Task: estimate the HSE06 ΔSCF on r2SCAN geometries result for a Zn atom (neighbours O at 1.93, 1.95 and 1.98 Å; H at 1.87 Å; nearest metal Zn at 2.91 Å; 1.87 Å from the defect) at interstitial H (charge -1; as H on metal; nearest metals Zn at 1.9 Å, In at 1.9 Å, Zn at 1.9 Å, Zn at 3.2 Å and Zn at 3.2 Å) in amorphous In-Zn oxide (In:Zn = 1:2) (remark: not checked against measurements; a learned potential made the glass; usually not the lowest form at this charge; includes a lasting rearrangement of the glass; without the cell's charged background, about 0.2 eV higher per unit of positive charge).
Answer: core-level Zn 2p binding-energy shift (relative to its element's mean in the defect-free film) 0.22 eV

Q: What does HSE06 ΔSCF give for a Zn atom (bonded to 4 O at 1.94 to 2.22 Å and 1 Cl at 2.43 Å; bonded to the added Cl; 0.2 Å into the amorphous InGaZnO4 from the interface) at an O vacancy with added Cl (charge +1; 2.5 Å into the amorphous InGaZnO4 from the interface) in a stack of bilayer of a-SiO$_{2}$ on top of a-InGaZnO$_{4}$ (remark: atoms' shifts narrowly missed their lab check; one small model of the interface; includes a wider rearrangement of the stack)?
A: The core-level Zn 2p binding-energy shift (relative to the same atom without the defect) is 0.71 eV.

Q: What does PBEsol ΔSCF on r2SCAN geometries give for a Zn vacancy (V$_{Zn}$) in sphalerite (ZnS) (charge -2, atom: Zn with 4 S at 2.26 to 2.37 Å, 3.7 Å from the defect) (remark: such values missed their lab check, which had only other elements)?
A: The core-level Zn 2p binding-energy shift (relative to the perfect crystal) is -0.87 eV.

Q: What does PBEsol ΔSCF on HSE06 geometries give for a Zn atom (bonded to 3 O at 1.90 to 2.04 Å and 1 N at 2.01 Å; bonded to the added N; 1.3 Å into the amorphous In3GaZn2O8 from the interface) at an O vacancy with added NH (charge +2; 0.4 Å into the amorphous In3GaZn2O8 from the interface) in a stack of amorphous HfO2 on amorphous In3GaZn2O8 (remark: atoms' shifts narrowly missed their lab check; one small model of the interface; includes a wider rearrangement of the stack; the passivant doesn't stay bonded at the defect; a lower structure may be missing)?
A: The core-level Zn 2p binding-energy shift (relative to the same atom without the defect) is 0.22 eV, the initial-state part of the Zn 2p shift (relative to the same atom without the defect) is 0.41 eV and the final-state (screening) part of the Zn 2p shift (relative to the same atom without the defect) is -0.19 eV.

Q: What does r2SCAN ΔSCF give for a Zn atom (with a share of the trapped electrons; neighbours O at 1.94, 1.94 and 2.37 Å; nearest metal Ga at 2.36 Å; 1.82 Å from the defect) at an O vacancy with one H 4.0 Å away (charge -1; as H on metal; the missing O was bonded to 2 Ga and 2 Zn; the metals nearest to the vacant site are Ga at 1.3 Å, Zn at 1.8 Å, Zn at 2.0 Å, Zn at 3.1 Å and Ga at 3.6 Å) in a-In–Ga–Zn–O with cation ratio In:Ga:Zn = 1:3:6 (remark: not checked against measurements; a learned potential made the glass; metals trap two of the electrons, and in HSE06 such forms are almost never as stable as charge +1; includes a lasting rearrangement of the glass; without the cell's charged background, about 0.2 eV higher per unit of positive charge)?
A: The core-level Zn 2p binding-energy shift (relative to its element's mean in the defect-free film) is 0.38 eV.

Q: What does r2SCAN ΔSCF give for a Zn atom (with a share of the trapped electrons; neighbours O at 1.96, 2.02 and 2.10 Å; nearest metal Zn at 2.48 Å; 1.66 Å from the defect) at an O vacancy with one H 2.6 Å away (charge -1; as H on metal; the missing O was bonded to 1 Ga and 3 Zn; the metals nearest to the vacant site are Ga at 1.5 Å, Zn at 1.7 Å, Zn at 1.8 Å, Zn at 3.0 Å and Ga at 3.3 Å) in a-In–Ga–Zn–O with cation ratio In:Ga:Zn = 1:3:2 (remark: not checked against measurements; a learned potential made the glass; metals trap two of the electrons, and in HSE06 such forms are almost never as stable as charge +1; without the cell's charged background, about 0.2 eV higher per unit of positive charge)?
A: The core-level Zn 2p binding-energy shift (relative to its element's mean in the defect-free film) is 0.04 eV.

Q: What does r2SCAN ΔSCF give for a Zn atom (neighbours O at 1.99, 2.01 and 2.04 Å; H at 1.63 Å; nearest metal Zn at 3.16 Å; 1.63 Å from the defect) at interstitial H (charge -1; as H on metal; nearest metals Zn at 1.6 Å, In at 2.3 Å, In at 2.6 Å, Zn at 3.7 Å and Ga at 3.7 Å) in a-In–Ga–Zn–O with cation ratio In:Ga:Zn = 3:1:1 (remark: not checked against measurements; a learned potential made the glass; usually not the lowest form at this charge; includes a lasting rearrangement of the glass; without the cell's charged background, about 0.2 eV higher per unit of positive charge)?
A: The core-level Zn 2p binding-energy shift (relative to its element's mean in the defect-free film) is 0.01 eV.

Task: estimate the LAK ΔSCF on r2SCAN geometries result for a Zn atom (with a share of the trapped electrons; neighbours O at 1.99, 2.00 and 2.06 Å; nearest metal Ga at 2.56 Å; 4.32 Å from the defect) at interstitial H (charge -1; as a hydroxyl; nearest metals Ga at 2.4 Å, Ga at 2.4 Å, Ga at 2.7 Å, Zn at 2.8 Å and Ga at 3.1 Å) in amorphous Ga-Zn mixed oxide with a molar Ga-to-Zn ratio of 2:1 (remark: not checked against measurements; a learned potential made the glass; metals trap two of the electrons; includes a lasting rearrangement of the glass; without the cell's charged background, about 0.2 eV higher per unit of positive charge).
Answer: core-level Zn 2p binding-energy shift (relative to its element's mean in the defect-free film) -0.38 eV

Task: estimate the HSE06 ΔSCF on r2SCAN geometries result for a Zn atom (neighbours O at 2.03, 2.05, 2.07, 2.09 and 2.19 Å; nearest metal In at 2.85 Å) in a-In–Ga–Zn–O with cation ratio In:Ga:Zn = 2:1:3 (quenched structure 6, no defects) (remark: not checked against measurements; a learned potential made the glass).
Answer: core-level Zn 2p binding-energy shift (relative to its element's mean in the defect-free film) -0.06 eV

Task: estimate the HSE06 ΔSCF on r2SCAN geometries result for a Zn atom (neighbours O at 1.97, 2.05, 2.17 and 2.49 Å; H at 1.63 Å; nearest metal Ga at 2.90 Å; 1.63 Å from the defect) at an O vacancy with one H 2.5 Å away (charge -1; as H on metal; the missing O was bonded to 1 Ga and 2 Zn; the metals nearest to the vacant site are Ga at 1.6 Å, Zn at 1.7 Å, Zn at 2.2 Å, Ga at 2.9 Å and Ga at 3.3 Å) in amorphous Ga-Zn mixed oxide with a molar Ga-to-Zn ratio of 1:1 (remark: not checked against measurements; a learned potential made the glass; metals trap two of the electrons; without the cell's charged background, about 0.2 eV higher per unit of positive charge).
Answer: core-level Zn 2p binding-energy shift (relative to its element's mean in the defect-free film) -0.22 eV

Q: What does HSE06 ΔSCF on r2SCAN geometries give for a Zn atom (neighbours O at 1.94, 2.00 and 2.13 Å; H at 1.54 Å; nearest metal Zn at 2.83 Å; 1.54 Å from the defect) at an O vacancy with one H 3.9 Å away (charge -1; as H on metal; the missing O was bonded to 2 Ga and 1 Zn; the metals nearest to the vacant site are Ga at 1.3 Å, Ga at 2.1 Å, In at 2.1 Å, Ga at 3.3 Å and Ga at 3.4 Å) in a-In–Ga–Zn–O with cation ratio In:Ga:Zn = 1:2:1 (remark: not checked against measurements; a learned potential made the glass; metals trap two of the electrons, and in HSE06 such forms are almost never as stable as charge +1; without the cell's charged background, about 0.2 eV higher per unit of positive charge)?
A: The core-level Zn 2p binding-energy shift (relative to its element's mean in the defect-free film) is 0.24 eV.

Q: What does r2SCAN ΔSCF give for a Zn atom (neighbours O at 1.96, 1.98 and 1.99 Å; H at 1.67 Å; nearest metal Zn at 2.96 Å; 1.67 Å from the defect) at interstitial H (charge -1; as H on metal; nearest metals Zn at 1.7 Å, Zn at 1.8 Å, Zn at 2.9 Å, Zn at 3.0 Å and Ga at 3.1 Å) in amorphous Ga-Zn oxide (Ga:Zn = 1:5) (remark: not checked against measurements; a learned potential made the glass; usually not the lowest form at this charge; without the cell's charged background, about 0.2 eV higher per unit of positive charge)?
A: The core-level Zn 2p binding-energy shift (relative to its element's mean in the defect-free film) is 0.35 eV.

Task: estimate the HSE06 ΔSCF on r2SCAN geometries result for a Zn atom (neighbours O at 1.95, 2.02 and 2.05 Å; H at 1.62 Å; nearest metal Zn at 3.09 Å; 1.62 Å from the defect) at two interstitial H from a split H2 (charge 0; as one H on metal and a hydroxyl; the metals nearest to either H are Zn at 1.6 Å, Zn at 2.4 Å, Zn at 2.5 Å, In at 2.6 Å and In at 2.7 Å) in amorphous In-Zn mixed oxide with a molar In-to-Zn ratio of 1:5 (remark: not checked against measurements; a learned potential made the glass; includes a lasting rearrangement of the glass).
Answer: core-level Zn 2p binding-energy shift (relative to its element's mean in the defect-free film) 0.12 eV

Task: estimate the r2SCAN ΔSCF result for a Zn atom (neighbours O at 1.87, 1.95 and 2.12 Å; H at 1.71 Å; nearest metal In at 2.88 Å; 1.71 Å from the defect) at an O vacancy holding one H (charge +1; as H on metal; the missing O was bonded to 2 In and 2 Zn; nearest metals Zn at 1.9 Å, In at 2.1 Å, In at 2.2 Å, Zn at 2.3 Å and Zn at 3.0 Å) in amorphous In-Zn mixed oxide with a molar In-to-Zn ratio of 1:1 (remark: not checked against measurements; a learned potential made the glass; without the cell's charged background, about 0.2 eV higher per unit of positive charge).
Answer: core-level Zn 2p binding-energy shift (relative to its element's mean in the defect-free film) 0.41 eV

Q: What does HSE06 ΔSCF on r2SCAN geometries give for a Zn atom (with a share of the trapped electrons; neighbours O at 1.98, 2.03 and 2.08 Å; nearest metal Zn at 2.86 Å; 4.31 Å from the defect) at interstitial H (charge -1; as a hydroxyl; nearest metals In at 2.4 Å, In at 2.5 Å, Zn at 2.6 Å, Zn at 2.8 Å and In at 3.0 Å) in amorphous In-Zn mixed oxide with a molar In-to-Zn ratio of 1:3 (remark: not checked against measurements; a learned potential made the glass; it may ionize in a larger cell; metals trap two of the electrons, and in HSE06 such forms are almost never as stable as charge +1; without the cell's charged background, about 0.2 eV higher per unit of positive charge)?
A: The core-level Zn 2p binding-energy shift (relative to its element's mean in the defect-free film) is -0.29 eV.

Task: estimate the LAK ΔSCF on r2SCAN geometries result for a Zn atom (neighbours O at 1.97, 2.00 and 2.03 Å; H at 1.64 Å; nearest metal Zn at 2.97 Å; 1.64 Å from the defect) at interstitial H (charge -1; as H on metal; nearest metals Zn at 1.6 Å, Zn at 1.8 Å, Zn at 2.9 Å, In at 2.9 Å and In at 3.1 Å) in amorphous In-Zn mixed oxide with a molar In-to-Zn ratio of 2:1 (remark: not checked against measurements; a learned potential made the glass; usually not the lowest form at this charge; without the cell's charged background, about 0.2 eV higher per unit of positive charge).
Answer: core-level Zn 2p binding-energy shift (relative to its element's mean in the defect-free film) 0.35 eV

Task: estimate the PBEsol ΔSCF on r2SCAN geometries result for Zn at the Ga position complexed with In at the Ga position (Zn$_{Ga}$–In$_{Ga}$) in wurtzite GaN [P6$_{3}$mc] (charge -1, atom: Zn with 4 N at 2.00 to 2.02 Å, part of the defect) (remark: such values missed their lab check, which had only other elements).
Answer: core-level Zn 2p binding-energy shift (relative to Zn on Ga's site at charge -1) 0.00 eV